Simulation summary

- the aqueous cleavage of the Si-O bond of Si(CH3)3-OSi(OH)3 (a cluster model of a silylated oxide or low-k film) by water (helped by H2SO4), 3 further explicit waters, etchant at 1 mol/L, its parts already together, direct path with no adduct: ωB97M-V/SMD//B3LYP-D4 (remark: this method missed its lab check) activation free energy at 25 °C (largest rise from the reactants or any earlier minimum) 82.8 kJ/mol, common logarithm of the transition-state theory (TST) rate per bond per second with 1 molar pre-associated etchant at 25 °C -1.7
- alpha-quartz SiO2 (P3221), B on Si's site next to Sn on Si's site, charge -1, atom: B with 4 O at 1.46 to 1.48 Å, part of the defect: r²SCAN ΔSCF (remark: such values missed their lab check, which had only other elements) B 1s binding energy minus that of boron substituting for silicon in charge state -1 -0.20 eV, B 1s initial-state CLS vs. B_Si (q = -1) -0.04 eV, core-hole screening contribution to the B 1s binding-energy shift with respect to substitutional B_Si with charge -1 -0.16 eV